Simulation summary

Formula; System; Theory; Remark; Transition level above valence band of 4H-SiC (0/-1) [eV]
Si vacancy with 3 N in place of 3 C beside it near the interface of SiO2 on the polar faces of 4H-SiC; interface 1 (SiO2 on the silicon face, (0001), of 4H-SiC), 3.2 Å into the 4H-SiC; TASK; "one site in one model; the same calculation in HSE06 missed its lab check"; 1.05